First-principles data

Q: What does DFT (r2SCAN) give for LaNaSeTe in R-3m?
A: The lowest ω_opt(Γ) (< 0 if imaginary) is 47.68 cm^-1.

Q: What does DFT (PBEsol) give for La6MnZnN2 in No. 139 (-1.2% biaxial strain in the (110) plane)?
A: The lattice strain Δd/d0 of the (110) planes is 1.005 %.

Q: What does DFT (PBEsol) give for NaLiSc2Se4 in I-4?
A: The formation energy from the elements is -1.4 eV atom⁻¹.

Task: estimate the optPBE-vdW result for MgCu4Zn2Ga in No. 123.
Answer: theoretical energy gap 0.0 eV

Task: estimate the DFT (PBEsol) result for CsKNa2Se2 in No. 99.
Answer: hole effective mass mh* harmonically averaged over directions 1.094 m_e, arithmetic mean of the Voigt and Reuss shear moduli 9.38 GPa, E_VRH 24.46 GPa, elastic constant C11 38.41 GPa and elastic constant C12 7.34 GPa

Q: What does DFT (r2SCAN) give for HfMoGe2 in No. 166?
A: The mean density of states in a window of roughly ±0.2 eV centred on EF is 0.537 states/eV per atom, the Fermi-surface average of vF is 3.169 10⁵ m/s, the ħω_p (directional average) is 3.120 eV, the ħω_p,ab is 3.443 eV, the intraband plasma frequency ωp (E ∥ c) is 2.344 eV and the ρ × λ (directional average) is 19.68 10⁻¹⁶ Ω m².

Task: estimate the r²SCAN+SOC result for Ta4W in No. 166 (-4.5% uniaxial strain along [11-20]).
Answer: cell volume per atom 17 Å³/atom

Task: estimate the MACE-MPA-0 (machine-learned potential) result for Hf2ZrGa3 in No. 65 (+1.5% biaxial strain in the (001) plane) (remark: without LO-TO splitting).
Answer: highest-frequency Γ mode without LO–TO splitting 176 cm^-1